Calculated properties

1. Mn$_8$Nb$_2$TiZr (space group No. 156): r²SCAN mean distance from Ti to its 16 nearest neighbours 2.847 Å